Computed values

CrNi₅Sb [P4/mmm]
functional: r²SCAN
interband ε2 (3 eV): 15
interband ε2 (5 eV): 7.7

MgNiCu₂ [I4/mmm]
functional: r²SCAN
interband ε2 (3 eV): 8.5
interband ε2 (5 eV): 6.3

Ni₅Cu₂Sb [I4/mmm]
functional: r²SCAN
interband ε2 (3 eV): 9.8
interband ε2 (5 eV): 7.4

Hf₃Pd₄In [P4/mmm]
functional: r²SCAN
interband ε2 (3 eV): 8.7
interband ε2 (5 eV): 12

Hf6PdIn2 [P-62m]
functional: r²SCAN
interband ε2 (3 eV): 12
interband ε2 (5 eV): 9.2

L21 Ru₂CrSn
functional: r²SCAN
interband ε2 (3 eV): 23
interband ε2 (5 eV): 7.2

SrAu₄In₄ [P4₂/nmc]
functional: r²SCAN
interband ε2 (3 eV): 8.9
interband ε2 (5 eV): 3.7

ZrNiPd [C2/m]
functional: r²SCAN
interband ε2 (3 eV): 20
interband ε2 (5 eV): 12

Pd₃Cu₂As [Cmmm]
functional: r²SCAN
interband ε2 (3 eV): 11
interband ε2 (5 eV): 6.7

LiPa2Pt3 [C2/m]
functional: r²SCAN
interband ε2 (3 eV): 15
interband ε2 (5 eV): 12

CaLaY2Bi4 [P2/m]
functional: r²SCAN+rVV10
interband ε2 (0.5 eV): 6.6
interband ε2 (0.75 eV): 22
interband ε2 (1 eV): 16
interband ε2 (1.25 eV): 13
interband ε2 (1.5 eV): 10
interband ε2 (2 eV): 8.4

Sc₂GaGe₂ [P4/mbm]
functional: r²SCAN
interband ε2 (3 eV): 20
interband ε2 (5 eV): 10

D019 WIr₃
functional: r²SCAN
interband ε2 (3 eV): 36
interband ε2 (5 eV): 14

Sc₃Rh₄Sn [R3̄m]
functional: r²SCAN
interband ε2 (3 eV): 8.6
interband ε2 (5 eV): 14

CaMg3Zn [P21/m]
functional: r²SCAN
interband ε2 (0.5 eV): 97
interband ε2 (0.75 eV): 66
interband ε2 (1 eV): 44
interband ε2 (1.25 eV): 25
interband ε2 (1.5 eV): 19
interband ε2 (2 eV): 15

Nb6GeSb [Pm-3]
functional: r²SCAN
interband ε2 (0.5 eV): 73
interband ε2 (0.75 eV): 57
interband ε2 (1 eV): 41
interband ε2 (1.25 eV): 43
interband ε2 (1.5 eV): 41
interband ε2 (2 eV): 26